Simulation summary

Within r²SCAN on HSE06 geometries, a Ti atom occupying an Al lattice site in wurtzite AlN (charge 0, spin 1/2, about Cs symmetry, nucleus: Al with 4 N at 1.86 to 1.90 Å, 3.17 Å from the atom with the most spin, mean of 2 alike) (remark: the isotropic part lacks core polarization) is found to have an isotropic hyperfine parameter a for ²⁷Al of 15.5 MHz and a ²⁷Al anisotropic hyperfine constant b (A∥ = a + 2b) of 1.10 MHz.